First-principles data

| Compound | Space group | System | Method | Remark | Result |
|---|---|---|---|---|---|
| OSe3Te | P1, No. 1 | - | DFT-PBEsol | - | length of lattice vector a 4.059 Å; lattice parameter b 6.240 Å; c 9.762 Å; crystallographic density Dx 5.285 g/cm³; mean nearest-neighbour distance 2.246 Å; d_min(O–first shell) 1.991 Å |
| Co5Rh3 | I-4m2, No. 119 | in the unit cell of Rh3Ir5 | DFT-r2SCAN | - | average DOS within approximately ±0.2 eV of the Fermi level 0.748 states/eV per atom; DOS spin polarization near EF -73.43 %; largest local spin magnetic moment μ_spin 2.251 Bohr magnetons |
| LaO6PtSb | P312, No. 149 | -2.4% (10-10) biaxial strain, out-of-plane dimension fixed | HSE06+BSE | doubtful | Eb^exc of the direct-exciton ground state 1.818 eV; index of refraction at 589 nm (excitons included) 2.165 |
| Br2HgMn | C2/m, No. 12 | - | DFT-PBEsol | - | avg. NN distance at the Br site (3 neighbors) 2.645 Å |
| barium tetragermanate | P321, No. 150 | +0.8% biaxial strain parallel to (11-20) | MACE-MPA-0 (machine-learned potential) | - | strain energy per atom 0.881 meV per atom; mean in-plane stress (negative in compression) 1.267 GPa |
| Mg2GeSiN4 | I-4 | - | DFT-PBEsol | - | electron effective mass 0.35 m_0 |
| Fe6IrPtTi8 | I4/mmm, No. 139 | -1% biaxial strain parallel to (110) | PET-MAD-S 1.6 (machine-learned potential) | - | volume 13.2 Å3/atom |
| InO6Sn2Ta | Fm-3m, No. 225 | - | DFT-PBEsol | without LO-TO splitting | highest Γ-point phonon frequency 864 1/cm |